First-principles data

At the r2SCAN level, the (10-10) surface of Ba<sub>3</sub>MgIr<sub>2</sub>O<sub>9</sub> (P6<sub>3</sub>/mmc, #194) (terminated by a half-occupied layer of Ba<sub>2</sub>Mg<sub>2</sub> over O) shows a moment within spheres of topmost atoms (Ir) of 0.76 μB.